MACE-MPA-0 (machine-learned potential) gives KLuO2 [P6_3/mmc] (+6.75% shear, axes [1-100] and [11-20]) (remark: without LO-TO splitting) a highest-frequency Γ mode without LO–TO splitting of 519 cm⁻¹.